When the nearest metal to an H on metal at interstitial H (charge -1) in amorphous phase of In-Ga-Zn-O with 1:1:2 cation stoichiometry is calculated with r2SCAN (remark: such values missed their lab check; a learned potential made the glass; some sites include a lasting rearrangement of the glass; most sites probably have a lower form), the size of the quadrupole coupling C_Q of ⁶⁷Zn (mean over 22 sites where that is Zn) is 20.8 MHz, the size of the quadrupole coupling C_Q of ⁶⁷Zn (lowest of 22 sites where that is Zn) is 5.6 MHz, the size of the quadrupole coupling C_Q of ⁶⁷Zn (highest of 22 sites where that is Zn) is 44.0 MHz, the scatter (1σ) of the size of the quadrupole coupling C_Q of ⁶⁷Zn (over 22 sites where that is Zn) is 9.4 MHz, the size of the quadrupole coupling C_Q of ⁶⁷Zn (mean over the 16 sites where it's bonded to 3 O and 1 H) is 22.1 MHz and the size of the quadrupole coupling C_Q of ⁶⁷Zn (mean over the 5 sites where it's bonded to 4 O and 1 H) is 18.8 MHz.
We ran LAK on r²SCAN geometries on the nearest metal to an H on metal at interstitial H (charge -1) in amorphous In-Ga-Zn oxide (In:Ga:Zn = 1:1:4) (remark: such values missed their lab check; a learned potential made the glass; some sites include a lasting rearrangement of the glass; most sites probably have a lower form) and found that its size of the quadrupole coupling C_Q of ⁶⁷Zn (mean over 17 sites where that is Zn) is 20.0 MHz, its size of the quadrupole coupling C_Q of ⁶⁷Zn (lowest of 17 sites where that is Zn) is 5.9 MHz, its size of the quadrupole coupling C_Q of ⁶⁷Zn (highest of 17 sites where that is Zn) is 36.7 MHz, its scatter (1σ) of the size of the quadrupole coupling C_Q of ⁶⁷Zn (over 17 sites where that is Zn) is 8.2 MHz, its size of the quadrupole coupling C_Q of ⁶⁷Zn (mean over the 14 sites where it's bonded to 3 O and 1 H) is 20.2 MHz and its size of the quadrupole coupling C_Q of ⁶⁷Zn (mean over the 3 sites where it's bonded to 4 O and 1 H) is 19.0 MHz.
When a metal with a share of the trapped electrons at an O vacancy holding one H (charge -1; with two electrons trapped on metals) in amorphous InGaZnO$_{4}$ quenched at 3 K/ps is calculated with LAK on r²SCAN geometries (remark: such values missed their lab check; a learned potential made the glass; most sites may ionize in a larger cell; most sites are probably less stable than at charge +1), the size of the quadrupole coupling C_Q of ⁶⁷Zn (mean over 9 sites where that is Zn) is 22.0 MHz, the size of the quadrupole coupling C_Q of ⁶⁷Zn (lowest of 9 sites where that is Zn) is 14.2 MHz, the size of the quadrupole coupling C_Q of ⁶⁷Zn (highest of 9 sites where that is Zn) is 30.5 MHz and the scatter (1σ) of the size of the quadrupole coupling C_Q of ⁶⁷Zn (over 9 sites where that is Zn) is 4.9 MHz.
We ran r2SCAN on the metal atom (of those within 4 Å) whose 1s level changes most at an O vacancy (charge +2) in amorphous In-Ga-Zn oxide (In:Ga:Zn = 3:1:2) (remark: such values missed their lab check; a learned potential made the glass; some sites include a lasting rearrangement of the glass) and found that its size of the quadrupole coupling C_Q of ⁶⁷Zn (mean over 12 sites where that is Zn) is 34.1 MHz, its size of the quadrupole coupling C_Q of ⁶⁷Zn (lowest of 12 sites where that is Zn) is 14.1 MHz, its size of the quadrupole coupling C_Q of ⁶⁷Zn (highest of 12 sites where that is Zn) is 54.3 MHz, its scatter (1σ) of the size of the quadrupole coupling C_Q of ⁶⁷Zn (over 12 sites where that is Zn) is 14.8 MHz and its size of the quadrupole coupling C_Q of ⁶⁷Zn (mean over the 6 sites where it's bonded to 4 O) is 25.3 MHz.